{"compound": "Pb₂SnS₂Se", "space_group": "Pm", "system": "neutral Pb vacancy (site 3 of 4), 24-atom supercell, elemental reference states", "method": "DFT (PBEsol)", "formation energy [eV]": 1.68}
{"compound": "MnSb₂S₄", "space_group": "P-1", "system": "Cl atom occupying a S lattice site (site 2 of 4), substituted fraction x = 1/16", "method": "TM", "remark": "not the ground state; doubtful: the moment doesn't fit the electron count, so bands are partly filled on this k-mesh", "calculated largest energy gap near the Fermi level [eV]": 0.600, "calculated energy gap between occupied and unoccupied states [eV]": 0.000, "experimental value": "undoped MnSb2S4 (phase not stated): band gap = 1.0 eV (600 to 750 K, thermal gap, electrical conductivity)"}
{"compound": "Sc₂Mo₂B₃ (scandium molybdenum boride)", "space_group": "P-1", "method": "PET-OMAD-S (machine-learned potential)", "average volume per atom [Å³/atom]": 13.9}
{"compound": "InGaAl₅P₇ (indium gallium aluminum phosphide)", "space_group": "R3m", "system": "neutral Al vacancy (site 2 of 5), 42-atom supercell, elemental reference states", "method": "MACE-MPA-0 (machine-learned potential)", "formation energy [eV]": 2.70}
{"compound": "LuH₂Br", "space_group": "R-3m", "method": "PET-OMAD-S+D3(BJ) (machine-learned potential)", "formation energy from the elements [eV atom⁻¹]": -1.04}
{"compound": "EuVO₄ (europium vanadium oxide)", "space_group": "I4₁/a", "system": "(001) slab, 8.5 Å slab", "method": "HSE06 hybrid DFT", "valence band maximum below the vacuum level [eV]": 8.20}
{"compound": "Y₃Se₂ (yttrium selenide)", "space_group": "R-3m", "system": "(11-20) slab, 3.9 Å slab", "method": "r2SCAN meta-GGA", "E_surf [J/m2]": 1.01}
{"compound": "MgAg8Sn2", "space_group": "P-1", "method": "DFT-LDA", "mean density of states in a window of roughly ±0.4 eV centred on EF [states/eV per atom]": 0.287}
{"compound": "ordered Zn₀.₇₅Cd₀.₂₅S", "space_group": "Pm", "method": "Stillinger-Weber (force field)", "average volume per atom [Å³/atom]": 21.0}
{"compound": "Mg₂Pb₅S₅Se₂", "space_group": "Cm", "system": "neutral Se-on-Pb antisite (site 5 of 5), 42-atom supercell, elemental reference states", "method": "OFR2", "remark": "doubtful: it includes the strain energy of another functional's geometry", "formation energy [eV]": 2.32}
{"compound": "HfSSe", "system": "neutral S vacancy in a sheet, supercell of 36 atoms", "method": "HSE06 hybrid DFT", "remark": "doubtful: the k-mesh, or the interpolation on it, may be too coarse", "valence band maximum below the vacuum level [eV]": 4.77}
{"compound": "Cd₂MgZnO₄ (cadmium magnesium zinc oxide)", "space_group": "P1", "method": "WC", "remark": "doubtful: it includes the strain energy of another functional's geometry", "CdZnO₂–CdMgO₂ mixing energy (Cm endmembers as reference) [meV/atom]": -0.372}
{"compound": "intermetallic Ba₃Ir₄In₄", "space_group": "I-42m", "system": "neutral Ba vacancy, supercell of 33 atoms", "method": "HSE06 hybrid DFT", "mean density of states in a window of roughly ±0.4 eV centred on EF [states/eV per atom]": 0.569}
{"compound": "intermetallic Sc₃Cu₂Al", "space_group": "P4/mmm", "system": "neutral Al-on-Cu antisite, supercell of 24 atoms", "method": "r2SCAN meta-GGA", "mean density of states in a window of roughly ±0.4 eV centred on EF [states/eV per atom]": 0.629}
{"compound": "SrCuTiH₆ (strontium copper titanium hydride)", "space_group": "F-43m", "system": "neutral Ti-on-Sr antisite, supercell of 36 atoms", "method": "DFT (PBEsol)", "average displacement of first-nearest-neighbor atoms away from the defect site [Å]": 0.112, "largest atomic shift in the host crystal [Å]": 0.321}
{"compound": "ordered ZnSe₀.₁₂₅Te₀.₈₇₅", "space_group": "P3m1", "system": "Li atom occupying a Zn lattice site (site 5 of 8), substituted fraction x = 1/24", "method": "r2SCAN meta-GGA", "calculated largest energy gap near the Fermi level [eV]": 1.259, "calculated energy gap between occupied and unoccupied states [eV]": 0.000}
{"compound": "intermetallic Pd₃Au₁₂In", "space_group": "P4/mmm", "system": "neutral Au vacancy (site 4 of 5), 32-atom supercell, elemental reference states", "method": "DFT (PBEsol)", "remark": "doubtful", "formation energy [eV]": 1.04}
{"compound": "BeZnTe₂ (beryllium zinc telluride)", "space_group": "Pmc2₁", "system": "(010) slab, 7.1 Å slab", "method": "mTASK", "valence band maximum below the vacuum level [eV]": 5.35}
{"compound": "KAuCl₂ (potassium gold chloride)", "space_group": "P6₃/mmc", "system": "(11-20) slab, 9.9 Å slab", "method": "MS1", "calculated electronic band gap [eV]": 3.91}
{"compound": "intermetallic Ca₂Pd₃Sn₂", "space_group": "R3m", "system": "neutral Sn vacancy (11-fold site), 28-atom supercell, elemental reference states", "method": "SevenNet-l3i5 (machine-learned potential)", "formation energy [eV]": 1.05}
{"compound": "Cs₂CoS₂F", "space_group": "P-3m1", "system": "Ba atom occupying a Cs lattice site, substituted fraction x = 1/8", "method": "DFT (PBEsol)", "remark": "doubtful", "calculated largest energy gap near the Fermi level [eV]": 0.537}
{"compound": "intermetallic TiNbPdZn", "space_group": "P4mm", "system": "neutral Zn-on-Nb antisite, supercell of 32 atoms", "method": "DFT (PBEsol)", "mean density of states in a window of roughly ±0.4 eV centred on EF [states/eV per atom]": 0.767}
{"compound": "CoAl5", "space_group": "I4/mcm", "system": "Fe substituting for Co, 1 in 4", "method": "r2SCAN meta-GGA", "mean density of states in a window of roughly ±0.4 eV centred on EF [states/eV per atom]": 0.349}
{"compound": "Sc2W2C3", "space_group": "C2/m", "system": "(110) surface, 9.1 Å film", "method": "r²SCAN+SOC", "remark": "doubtful: it includes the strain energy of another functional's geometry", "E_surf [J/m2]": 2.57}
{"compound": "Sn6Ge7Si3", "space_group": "Pm", "system": "neutral Ge-on-Sn antisite (site 3 of 6), 32-atom cell, from the pure elements", "method": "SCAN", "remark": "doubtful: it includes the strain energy of another functional's geometry", "formation energy [eV]": -0.29}
{"compound": "TiSi₃O₈", "space_group": "P2/m", "system": "N atom occupying an O lattice site (site 4 of 4), N doping level: 6.25%", "method": "DFT-LDA", "total spin moment per cell [μB]": 1, "largest atomic spin magnetic moment [μB]": 0.282}
{"compound": "intermetallic FeRhCu₂", "space_group": "I-4m2", "system": "(100) slab, 3.7 Å slab", "method": "HSEsol", "remark": "doubtful", "near-EF spin polarization [%]": -3.56}
{"compound": "Sr2MgRh4Ge3", "space_group": "P-4m2", "system": "neutral Ge-on-Rh antisite (site 2 of 3), 30-atom cell, from the pure elements", "method": "MACE-MPA-0 (machine-learned potential)", "formation energy [eV]": 1.65}
{"compound": "intermetallic Pd₄AuIn", "space_group": "C2/m", "method": "MVS", "mean density of states in a window of roughly ±0.2 eV centred on EF [states/eV per atom]": 0.373}
{"compound": "InBNP", "space_group": "Cm", "system": "(010) slab, 7.5 Å slab", "method": "r²SCAN+D3(BJ)", "remark": "doubtful: the cells may differ in a second way, such as a distortion that only some of them made, so their differences needn't come from the stated change", "E_surf [J/m2]": -0.09}
{"compound": "rock salt MgSe", "system": "Mn atom occupying a Mg lattice site, substituted fraction x = 1/27", "method": "HSE06 hybrid DFT", "a-axis length [Å]": 5.466, "⟨d⟩ from the doped site to its 6 NNs [Å]": 2.733, "lattice volume change on a per-atom basis [%]": 0.013}
{"compound": "In₅Al₂Sb₇ (indium aluminum antimonide)", "space_group": "Cm", "system": "Ga atom occupying an Al lattice site (site 1 of 2), substituted fraction x = 1/6", "method": "AM05", "remark": "doubtful: it includes the strain energy of another functional's geometry", "substitution energy E_sub [eV]": -0.07}